amorphous In-Ga-Zn-O (In:Ga:Zn = 4:2:3), O atom (bonded to 1 In, 1 Ga and 1 Zn at 1.83 to 2.19 Å), defect-free, quenched sample 5 by DFT (r2SCAN) (remark: such values missed their lab check; a learned potential made the glass) -> ¹⁷O QCC (C_Q) 4.68 MHz, asymmetry parameter of the nuclear quadrupole interaction 0.65
amorphous InGaZnO4 of low density (5.24 g/cm³), Ga atom (bonded to 4 O; 3.37 Å from the defect) at an O vacancy (charge +2; the missing O was bonded to 1 In, 1 Ga and 1 Zn; nearest metals In at 2.3 Å, Zn at 2.4 Å, Ga at 2.8 Å, In at 3.1 Å and Ga at 3.4 Å) by LAK on r²SCAN geometries (remark: such values missed their lab check; a learned potential made the glass) -> NQCC C_Q for Ga-71 17.8 MHz
non-crystalline Ga₂O₃, O atom (bonded to 3 Ga; 3.15 Å from the defect) at interstitial H (charge -1; as H on metal; nearest metals Ga at 1.6 Å, Ga at 2.1 Å, Ga at 2.8 Å, Ga at 2.8 Å and Ga at 3.5 Å) by DFT (r2SCAN) (remark: not checked against measurements; a learned potential made the glass; usually not the lowest form at this charge; without the cell's charged background, about 0.2 eV higher per unit of positive charge; with the core hole its sign may differ) -> O 1s binding energy shift in the initial-state approximation, relative to the O mean in the pristine film -0.09 eV, initial-state ΔBE(O 1s) vs. the same atom without the defect 0.03 eV
surface reaction SiH₄* + Cl* → SiH₃* + HCl* on the Si-terminated (111) surface of C54 TiSi₂ by rev-vdW-DF2 (remark: this method missed its lab check; a pose with a barely broken bond is lower) -> E_act vs. separately adsorbed reactants 0.90 eV
gaseous Sn(SiMe3)Cl3, name: trichloro(trimethylsilyl)tin by ωB97M-V without VV10//ωB97X-D3(BJ) (remark: not checked against measurements) -> average static electronic dipole polarizability 22.0 Å3
clean Si(001)-2×1 with rebonded SB steps, reaction C2H4(g) → C2H4* (addition to dangling bonds; one C atom bonds to each site) at the two atoms of the upper terrace's last dimer (bare Si and bare Si), 4.73 nm² cell by r²SCAN+rVV10 (remark: the steps were kept buckled, though a level form with spins is lower in some methods) -> ZPE correction to the adsorption energy of the unreacted adsorbed state 0.06 eV, zero-point correction to ΔE_rxn, from the separated reactants to the product 0.10 eV
gaseous CoCp(CO)(NH3)⁺, cation of: ammine(carbonyl)(cyclopentadienyl)cobalt by ωB97M-V//ωB97X-D3(BJ) -> ground-state multiplicity 2
the reaction CH3C(C)C(CH2)CH3* + O* → CH3C(CH2)C(C)CH2* + OH* on Ru(10-15) by harmonic transition-state theory on r²SCAN+rVV10//rev-vdW-DF2 (remark: the same calculation in rev-vdW-DF2 missed its lab check on barriers) -> log10 of the forward rate constant in s⁻¹ at 200 °C, per site at unit coverages -2.0, log10 of the forward rate constant in s⁻¹ at 300 °C, per site at unit coverages 0.6, log10 of the forward rate constant in s⁻¹ at 400 °C, per site at unit coverages 2.4, log10 of the reverse reaction rate per site in s⁻¹ at unit coverages and 300 °C 0.3
O vacancy with extra NH, near the a-SiO₂/a-InGaZnO₄ interface, 6.4 Å into the amorphous InGaZnO4 from interface 1 by hybrid DFT (HSE06) (remark: one site in one model) -> net spin moment of the cell at charge +1 1 μ_B, Hirshfeld spin on the main spin-bearing atom, N, q = +1 0.79 μ_B
anatase TiO2 (space group I41/amd), As on Ti's site by DFT (r2SCAN) (remark: this charge state isn't settled) -> Q_Bader(As), q = -1 2.03 e
F-43m GaAs host with oxygen incorporated at 3.7% of the arsenic lattice positions (8.1×10²⁰ cm⁻³), periodic array of neutral dopants, at the undoped r2SCAN lattice, no spin-orbit coupling by TASK on r²SCAN geometries (remark: not checked against measurements; the conduction band edge is ill-defined) -> conduction band edge shift ΔEc on doping (lowest split level) -1.515 eV, lowest-sublevel spectral weight of the split conduction band minimum (CBM) 27 %, doping-induced shift of the second-lowest level of the split conduction band edge 0.230 eV, Bloch spectral weight of the next-to-lowest level of the split CB edge 66 %
the gas-phase dissociation MoO2(OEt) → MoO(OEt) + O by ωB97M-V//ωB97X-D3(BJ) (remark: not checked against measurements) -> bond cleavage energy at 0 K 6.19 eV
HfO₂:Ce (Pca2₁, Ce on 12.5% of cation sites), (001) film at 0% biaxial strain, one quasi-random Hf28Ce4O64 cell, single domain, axis 1 the long one and 3 along the polarization as counted from fluorite by DFT (r2SCAN) (remark: not checked against measurements) -> stiffness tensor element c44 89 GPa, stiffness tensor element c55 80 GPa, stiffness tensor element c66 118 GPa
(101) tantalum trialuminide surface (space group I4/mmm, tetragonal), outer planes as cut: Al/Ta/Al/Al at depths of 0.0/0.9/1.8/2.6 Å, axes: 3.8 × 3.8 × 8.6 Å by RPBE//rev-vdW-DF2 (remark: not checked against measurements) -> vacuum work function 4.37 eV; vs experimental value: Al3Ta (phase not stated): work function 3 eV (1500 K, approximate)
amorphous In-Ga-Zn-O (In:Ga:Zn = 1:3:2), In atom (with a share of the trapped electrons; neighbours O at 2.21, 2.28 and 2.37 Å; nearest metal Zn at 3.04 Å; 4.13 Å from the defect) at interstitial H (charge -1; as a hydroxyl; nearest metals Ga at 2.4 Å, Zn at 2.6 Å, In at 3.0 Å, Ga at 3.1 Å and Zn at 3.3 Å) by LAK ΔSCF on r²SCAN geometries (remark: not checked against measurements; a learned potential made the glass; metals trap two of the electrons, and in HSE06 such forms are almost never as stable as charge +1; includes a lasting rearrangement of the glass; without the cell's charged background, about 0.2 eV higher per unit of positive charge) -> In 3d BE shift vs. mean In BE of the defect-free film -0.34 eV
free-standing (100) slab of tetragonal (P42/nmc) ZrO₂ with 8 cation layers, indexed on a 3.6 × 3.6 × 5.2 Å cell, with 1 HF taken up on each face per 37 Å² cell by r²SCAN+rVV10 (remark: not checked against measurements) -> cation interlayer distance d_1,2, counted from the surface and averaged over the two sides of the slab 1.473 angstrom, cation interlayer distance d_2,3, counted from the surface and averaged over the two sides of the slab 2.042 angstrom, cation interlayer distance d_3,4, counted from the surface and averaged over the two sides of the slab 1.652 angstrom, cation interlayer distance d_4,5, counted from the surface and averaged over the two sides of the slab 1.939 angstrom